| formula | space group | functional | E_f [eV/atom] |
|---|---|---|---|
| TiIrGa | P63/mmc | GGA-PBE | -0.7 |
| CsAg3Te2 | C2/m | r2SCAN+rVV10 | -0.5 |